| Compound | Method | Remark | Result |
|---|---|---|---|
| Fm-3m RbF(100) on R-3m RbTmS2(10-11) | r²SCAN+rVV10 | - | ideal work of separation (W$_{sep}$) 0.249 J m-2; shortest film–substrate distance 2.61 Å; interface dipole 0.149 eV |
| SrF$_2$ (110) covered by SrMg (110) | r²SCAN+rVV10 | this method failed a lab check: work of separation | ideal work of separation (W$_{sep}$) 0.890 J m-2 |
| ZrSe$_3$ (001) covered by cubic ZnS (110) | r²SCAN+rVV10 | - | ideal work of separation (W$_{sep}$) 0.337 J m-2; shortest film–substrate distance 3.02 Å; interface dipole 0.746 eV |
| GeAsSe (001) covered by Ar (100) | r²SCAN+rVV10 | - | ideal work of separation (W$_{sep}$) 0.143 J m-2; shortest film–substrate distance 3.83 Å; interface dipole -0.0882 eV |
| CaGa$_4$O$_7$ (100) covered by BeO (10-10) | r²SCAN+rVV10 | - | ideal work of separation (W$_{sep}$) 1.78 J m-2; shortest film–substrate distance 1.61 Å; interface dipole 1.26 eV |
| BiO$_2$ (100) covered by NaCl (110) | r²SCAN+rVV10 | - | ideal work of separation (W$_{sep}$) 0.495 J m-2; shortest film–substrate distance 2.21 Å; interface dipole 2.05 eV |
| Fm-3m TiN(100) on Cmc21 WP2(021), fit 2 | r²SCAN+rVV10 | - | ideal work of separation (W$_{sep}$) 1.69 J m-2; shortest film–substrate distance 2.51 Å; contact potential across the interface -2.37 eV |
| NdGaO$_3$ (001) covered by KMgF$_3$ (110) | r²SCAN+rVV10 | - | ideal work of separation (W$_{sep}$) 2.22 J m-2; shortest film–substrate distance 2.02 Å; interface dipole -0.450 eV |
| 4H SiC (0001)A covered by Ti (0001), lattice match 3 | r²SCAN+rVV10 | this method failed a lab check: work of separation | ideal work of separation (W$_{sep}$) 7.17 J m-2 |
| Pt$_2$Ge$_3$ (100) covered by Ru (0001) | r²SCAN+rVV10 | - | ideal work of separation (W$_{sep}$) 3.37 J m-2; shortest film–substrate distance 2.38 Å; contact potential across the interface 0.345 eV |
| P-6m2 GaSe(0001) on R-3m NaInS2(10-11) | r²SCAN+rVV10 | - | ideal work of separation (W$_{sep}$) 0.226 J m-2; shortest film–substrate distance 2.92 Å; interface dipole 0.165 eV |
| PrHg (111) covered by PtCoO$_2$ (0001) | r²SCAN+rVV10 | - | ideal work of separation (W$_{sep}$) 4.53 J m-2; shortest film–substrate distance 2.76 Å; contact potential across the interface 3.01 eV |
| SnSe (100) (Pnma) covered by rhombohedral Al$_2$O$_3$ (0001) | r²SCAN+rVV10 | - | ideal work of separation (W$_{sep}$) 0.733 J m-2; shortest film–substrate distance 2.50 Å; interface dipole 0.317 eV |
| Fm-3m NaI(110) on I-42d ZnSnSb2(110), fit 2 | r²SCAN+rVV10 | - | ideal work of separation (W$_{sep}$) 0.503 J m-2; shortest film–substrate distance 3.00 Å; interface dipole -0.881 eV |
| SrO$_2$ (001) covered by NaCl (100) | r²SCAN+rVV10 | - | ideal work of separation (W$_{sep}$) 0.281 J m-2; shortest film–substrate distance 2.63 Å; interface dipole 0.352 eV |
| NaCl (100) covered by NbPd$_3$ (001), lattice match 2 | r²SCAN+rVV10 | this method failed a lab check: work of separation | ideal work of separation (W$_{sep}$) 0.568 J m-2 |
| Ga$_2$Te$_5$ (101) covered by SnS$_2$ (0001) | r²SCAN+rVV10 | - | ideal work of separation (W$_{sep}$) 0.199 J m-2; shortest film–substrate distance 3.43 Å; interface dipole 0.282 eV |
| BAs (110) covered by Zr (10-11) | r²SCAN+rVV10 | this method failed a lab check: work of separation | ideal work of separation (W$_{sep}$) 3.23 J m-2 |
| Cu$_3$Al (100) covered by IrO$_2$ (100) | r²SCAN+rVV10 | - | ideal work of separation (W$_{sep}$) 3.42 J m-2; shortest film–substrate distance 1.70 Å; contact potential across the interface 1.12 eV |
| P63/mmc C(0001) on P-3m1 MgI2(0001) | r²SCAN+rVV10 | this method failed a lab check: work of separation | ideal work of separation (W$_{sep}$) 0.284 J m-2 |
| Fm-3m HfO2(111) on 4H SiC(0001)A | r²SCAN+rVV10 | - | ideal work of separation (W$_{sep}$) 1.99 J m-2; shortest film–substrate distance 1.76 Å |
| Sb$_2$S$_3$ (100) covered by TiO$_2$ (112) (I4$_1$/amd) | r²SCAN+rVV10 | - | ideal work of separation (W$_{sep}$) 0.238 J m-2; shortest film–substrate distance 2.52 Å; interface dipole 0.379 eV |
| t-ZrO$_2$ (100) covered by SnO (001) | r²SCAN+rVV10 | - | ideal work of separation (W$_{sep}$) 0.439 J m-2; shortest film–substrate distance 3.20 Å; interface dipole 0.00301 eV |
| AlGaN$_2$ (100) [wurtzite (11-20)] covered by WO$_3$ (001) | r²SCAN+rVV10 | - | ideal work of separation (W$_{sep}$) 0.893 J m-2; shortest film–substrate distance 1.85 Å; interface dipole 0.286 eV |
| Sc$_2$C (0001) covered by Ti (0001) | r²SCAN+rVV10 | - | ideal work of separation (W$_{sep}$) 3.26 J m-2; shortest film–substrate distance 2.93 Å; contact potential across the interface 0.464 eV |
| hexagonal MoS$_2$ (0001) covered by Al$_4$CO$_4$ (010) | r²SCAN+rVV10 | - | ideal work of separation (W$_{sep}$) 0.245 J m-2; shortest film–substrate distance 2.94 Å; interface dipole -0.207 eV |
| Ga$_7$Te$_{10}$ (01-12) covered by Pt (111) | r²SCAN+rVV10 | this method failed a lab check: work of separation | ideal work of separation (W$_{sep}$) 2.03 J m-2 |
| CaAl$_4$O$_7$ (100) covered by AlO$_2$H (100) | r²SCAN+rVV10 | - | ideal work of separation (W$_{sep}$) 0.720 J m-2; shortest film–substrate distance 1.66 Å; interface dipole 0.309 eV |
| C2/c GdNbO4(010) on P42/mnm TiO2(100) | r²SCAN+rVV10 | - | ideal work of separation (W$_{sep}$) 0.683 J m-2; shortest film–substrate distance 1.92 Å; interface dipole -0.530 eV |
| Fm-3m NaCl(100) on I41/a BaMoO4(001) | r²SCAN+rVV10 | - | ideal work of separation (W$_{sep}$) 0.597 J m-2; shortest film–substrate distance 2.30 Å; interface dipole -0.281 eV |
| C2/m In2Si2O7(110) on P42/mnm GeO2(100) | r²SCAN+rVV10 | - | ideal work of separation (W$_{sep}$) 0.305 J m-2; shortest film–substrate distance 2.49 Å; interface dipole 0.478 eV |
| WS$_2$ (0001) covered by MgBr$_2$ (0001) | r²SCAN+rVV10 | - | ideal work of separation (W$_{sep}$) 0.238 J m-2; shortest film–substrate distance 3.54 Å; interface dipole -0.119 eV |